r2SCAN meta-GGA run on Nb2Lu2SiO9 [C2/m, monoclinic] (remark: doubtful: the gap is so narrow that the bands may be inverted) finished: electron effective mass m* = 1.25 m_e
HSE06 hybrid DFT run on Mg3Zn3S5Se [P1] finished: longest Mg–X distance (X = first-shell neighbor) = 2.558 Å
PET-OMat-S (machine-learned potential) run on AgCuMgI4 [Aem2, orthorhombic] finished: vt (polycrystal) = 1.208 km s⁻¹, θD from elastic constants = 121.2 K
DFT (PBEsol) run on cinnabar CdTe [P3121], +3% shear strain between [11-20] and [1-100] finished: strain-induced change in total energy = 1.508 meV atom⁻¹, shearing stress (τ) = 0.535 GPa
r²SCAN+rVV10 run on Sc2NbMo3 [R-3m] finished: density of states within about 0.2 eV of the Fermi energy = 1.228 states/eV per atom
r²SCAN+SOC run on Mn2Pd3Ni [C2/m] finished: density of states within about 0.2 eV of the Fermi energy = 0.588 states/eV per atom, largest on-site spin moment = 4.093 Bohr magnetons, maximum magnitude of the site-projected orbital moment = 0.066 Bohr magnetons
r²SCAN+rVV10 run on Pd3IrY2 [R-3m, rhombohedral] finished: volume = 18.2 Å³ per atom
r2SCAN meta-GGA run on PbBa2O2S2 [P21/m, monoclinic] finished: crystal density = 5.722 g/cc, average nearest-neighbor distance = 2.373 Å, lattice parameter a = 6.939 Å, length of lattice vector b = 6.337 Å, unit-cell parameter c = 7.919 Å, cell angle beta (conventional cell) = 105.6 deg
DFT (PBEsol) run on Fe7Co3PdNi3 [P4mm] finished: compression modulus = 114 GPa
SOGGA11 run on W2CoPd2Si4 [P3m1] finished: volume = 15.6 Å³ per atom
SevenNet-l3i5 (machine-learned potential) run on MgLuNi2P2 [P-3m1] finished: formation energy = -0.92 eV per atom
GW (G0W0@r²SCAN) run on GeSi3O8 [Cmmm], on the lattice of SnSi3O8 finished: theoretical smallest direct gap = 5.551 eV
HSE06 hybrid DFT run on Ru2Ge3 [R-3c], +0.5% biaxial strain in the (10-10) plane finished: theoretical VBM–CBM gap = 0.91 eV [experiment: unstrained Ru2Ge3 (tetragonal (high-temperature), P-4c2): band gap = 0.34 eV (high-temperature phase, from resistivity, resistivity vs temperature)]
HSE06 hybrid DFT run on FeSeO [P21/c, monoclinic], +1.2% biaxial strain in the (100) plane finished: longest Se–X distance (X = first-shell neighbor) = 2.368 Å, perpendicular strain ε⊥ along the (100) normal = -0.457 %
SCAN+rVV10 run on ordered In0.5Al0.5BP2 [P3m1, trigonal], -1.5% biaxial strain in the (0001) plane finished: volume = 16.4 Å³ per atom
r²SCAN+rVV10 run on Ni7CuAg2Ca2 [Pm, monoclinic] finished: volume = 13.7 Å³ per atom
r2SCAN meta-GGA run on IrBa2O4 [I4/mmm, tetragonal] (remark: doubtful: the cells may be in different spin or electronic states, so their differences needn't come from the stated change) finished: density of states within about 0.2 eV of the Fermi energy = 0.504 states/eV per atom, Voigt–Reuss–Hill shear modulus = 55.19 GPa, VRH Young's modulus = 144.7 GPa, elastic stiffness constant C11 = 226.6 GPa, elastic stiffness constant C12 = 122.8 GPa
DFT (PBEsol) run on CdSrCs2Sb2 [P-4m2, tetragonal] finished: volume = 39.8 Å³ per atom
rev-vdW-DF2 run on WTe2 [P-6m2, hexagonal], -1% biaxial strain in the (0001) plane finished: electron effective mass m* = 0.43 m_e
optB86b-vdW run on CoBaC2O6 [R-3m, rhombohedral], spins ferromagnetic finished: magnetization M = 0.30 Bohr magnetons per atom
SevenNet-l3i5 (machine-learned potential) run on PtSr2O2F2 [I4/mmm, tetragonal] finished: elastic stiffness constant C44 = 32.30 GPa, Poisson's ratio νH in the Hill approximation = 0.304, longitudinal acoustic velocity (polycrystalline average) = 4.764 km s⁻¹, vt (polycrystal) = 2.530 km s⁻¹, θD from elastic constants = 336.4 K
AM05 run on VWCd2N4 [P-6m2, hexagonal] finished: magnetization M = 0.04 Bohr magnetons per atom
DFT (PBEsol) run on CuAl3As2Se2 [P-4m2] finished: directionally averaged hole effective mass (harmonic mean) = 0.347 m_e, Voigt–Reuss–Hill shear modulus = 33.28 GPa, VRH Young's modulus = 86.63 GPa, elastic stiffness constant C11 = 127.9 GPa, elastic stiffness constant C12 = 34.43 GPa
r²SCAN+D3(BJ) run on Hf3KO2 [Immm, orthorhombic] (remark: doubtful: it includes the strain energy of another functional's geometry) finished: formation energy = -1.31 eV per atom